When a calcium-for-tantalum substitution in orthorhombic tritantalum pentanitride (on the 4c site with 6 N neighbours at a mean 2.08 Å) is calculated with DFT-r2SCAN (remark: this charge state isn't settled), the Ca–N nearest-neighbour bond length for charge +1 is 2.32 Å, the Δr(Ca) from the lattice site, q = +1 is 0.31 Å, the Ca–N nearest-neighbour bond length for charge 0 is 2.30 Å and the Δr(Ca) from the lattice site, q = 0 is 0.27 Å.